Task: estimate the r2SCAN result for Ti23S25 [#6].
Answer: mass per unit volume 4.30 g cm⁻³, energy of cohesion 5.40 eV per atom and DOS at the Fermi level 0.246 per eV per atom

Q: What does r2SCAN give for SrCaCuScO3S [#129]?
A: The magnetic moment is 0.00 μ_B/atom.

Q: What does r2SCAN give for Ta (tantalum) [#62]?
A: The energy relative to competing phases is 45 meV/atom and the DOS at the Fermi level is 1.18 per eV per atom.

Q: What does r2SCAN give for Ta3Ni4Si4 [#71]?
A: The bulk modulus B is 228 GPa.